Calculated properties

With SCAN, we obtain for a neutral vacancy on the tantalum sublattice in Li2O6SbTa in R-3 (40-atom cell) a net spin moment of the cell of 5 μB and a largest spin moment on one atom of 0.571 μB.
Calculations on a neutral vacancy on the calcium sublattice in rock-salt CaS (32-atom cell) with PBEsol (remark: doubtful: the moment doesn't fit the electron count, so bands are partly filled on this k-mesh) yield a net spin moment of the cell of 1.178 μB and a largest spin moment on one atom of 0.072 μB.